DFT (r2SCAN) run on RbKCaH4 (I4mm), neutral Ca monovacancy, 35 atoms/cell finished: total spin magnetic moment of the cell = 2 Bohr magnetons, max. atomic spin moment m_s = 0.310 Bohr magnetons
DFT (LDA) run on MgCd2ZnTe4 (Pm), Al at the Zn position, substitution level 1/4 (remark: doubtful) finished: total spin magnetic moment of the cell = 0.000 Bohr magnetons, max. atomic spin moment m_s = 0.000 Bohr magnetons
r2SCAN+rVV10 run on MnZn2WO6 (R3), neutral Mn-on-Zn antisite (6-fold site), 40-atom cell (remark: not the ground state) finished: total spin magnetic moment of the cell = 25 Bohr magnetons, max. atomic spin moment m_s = 4.292 Bohr magnetons
r2SCAN+rVV10 run on K3NiO2 (P41212), Ag substituting for Ni, 1 in 4 finished: total spin magnetic moment of the cell = 3 Bohr magnetons, max. atomic spin moment m_s = 0.843 Bohr magnetons
DFT (PBEsol) run on InGa6P7 (R3), neutral P monovacancy (site 3 of 3), 28 atoms/cell (remark: doubtful: the moment doesn't fit the electron count, so bands are partly filled on this k-mesh) finished: total spin magnetic moment of the cell = 0.777 Bohr magnetons, max. atomic spin moment m_s = 0.053 Bohr magnetons
AK13 run on calcium orthostannate (Pbam), Zn at the Sn position, substitution level 1/4 finished: total spin magnetic moment of the cell = 2 Bohr magnetons, max. atomic spin moment m_s = 0.276 Bohr magnetons
hybrid DFT (HSE06) run on In2Ga4P5As (P3m1), Cd at the Ga position (site 2 of 4), substitution level 1/16 (remark: doubtful) finished: total spin magnetic moment of the cell = 0.000 Bohr magnetons, max. atomic spin moment m_s = 0.000 Bohr magnetons
PBE0 run on In5Ga2P4As3 (Cm), O at the P position (site 3 of 4), substitution level 1/12 (remark: doubtful) finished: total spin magnetic moment of the cell = 0.000 Bohr magnetons, max. atomic spin moment m_s = 0.000 Bohr magnetons
DFT (r2SCAN) run on LN-type zinc metatitanate, Mn at the Zn position, x_Mn = 25% finished: total spin magnetic moment of the cell = 5.001 Bohr magnetons, max. atomic spin moment m_s = 4.433 Bohr magnetons
HLE17 run on tetragonal scheelite bismuth vanadate, Re at the vanadium position, substitution level 1/4 finished: total spin magnetic moment of the cell = 0.000 Bohr magnetons, max. atomic spin moment m_s = 0.413 Bohr magnetons
TASK run on CsFe2S3 (C2/m), neutral Cs monovacancy, 24 atoms/cell finished: total spin magnetic moment of the cell = 1 Bohr magnetons, max. atomic spin moment m_s = 3.066 Bohr magnetons
r2SCAN+D3(BJ) run on stannite copper cadmium tin selenide, vanadium at the Cu position, substitution level 1/8 (remark: doubtful: the moment doesn't fit the electron count, so bands are partly filled on this k-mesh) finished: total spin magnetic moment of the cell = 3.482 Bohr magnetons, max. atomic spin moment m_s = 2.509 Bohr magnetons
DFT (PBEsol) run on Cd3In2GeO8 (Cm), neutral Cd-on-In antisite (6-fold site), 28-atom cell (remark: doubtful) finished: total spin magnetic moment of the cell = 0.999 Bohr magnetons
vdW-DF-C09 run on ferroelectric lithium niobate (R3c), Pt at the Nb position, substitution level 1/8 finished: total spin magnetic moment of the cell = 1 Bohr magnetons, max. atomic spin moment m_s = 0.330 Bohr magnetons
LDA+SOC run on chalcopyrite cadmium germanium arsenide (I-42d), Re at the Ge position, substitution level 1/8 (remark: doubtful) finished: total spin magnetic moment of the cell = 0.072 Bohr magnetons, max. atomic spin moment m_s = 0.010 Bohr magnetons
Hartree-Fock run on MgZnSiO4 (C2/m), In at the Si position, substitution level 1/4 finished: total spin magnetic moment of the cell = 1 Bohr magnetons, max. atomic spin moment m_s = 0.865 Bohr magnetons
DFT (r2SCAN) run on Li2FeBr4 (Cmmm), neutral Br monovacancy (4-fold site), 28 atoms/cell finished: total spin magnetic moment of the cell = 15 Bohr magnetons
DFT (PBEsol) run on RuIr3 (Pm-3m), Fe at the Ir position, substitution level 1/24 (remark: doubtful) finished: total spin magnetic moment of the cell = 1.693 Bohr magnetons
HLE16 run on Li4Ca2MgSi2N6 (C2/m), Pt at the Li position, substitution level 1/12 finished: total spin magnetic moment of the cell = 1 Bohr magnetons, max. atomic spin moment m_s = 0.373 Bohr magnetons
DFT (PBEsol) run on sodium tricyanomethanide (P-1), B at the C position (site 2 of 4), x_B = 6.25% finished: total spin magnetic moment of the cell = 0.973 Bohr magnetons, max. atomic spin moment m_s = 0.165 Bohr magnetons
DFT (PBEsol) run on CuCNS (P63mc), Ti substituting for Cu, 1 in 8 finished: total spin magnetic moment of the cell = 3.002 Bohr magnetons, max. atomic spin moment m_s = 1.573 Bohr magnetons
DFT (PBEsol) run on CaMgGe (P4/nmm), Sb at the Ge position, substitution level 1/8 (remark: doubtful: the moment doesn't fit the electron count, so bands are partly filled on this k-mesh) finished: total spin magnetic moment of the cell = 0.671 Bohr magnetons, max. atomic spin moment m_s = 0.031 Bohr magnetons
optB88-vdW run on NiBiAsO5 (P-1), Ag substituting for Ni, 1 in 4 finished: total spin magnetic moment of the cell = 7 Bohr magnetons, max. atomic spin moment m_s = 1.609 Bohr magnetons
r2SCAN+rVV10 run on In2CrMnO6 (P1), neutral O monovacancy (site 1 of 6), 30 atoms/cell finished: total spin magnetic moment of the cell = 21 Bohr magnetons, max. atomic spin moment m_s = 3.756 Bohr magnetons